Simulation summary

1. monoclinic fergusonite LuNbO<sub>4</sub>, +4.5% (001) biaxial strain: GGA-PBEsol mean atomic volume 11.9 Å³ per atom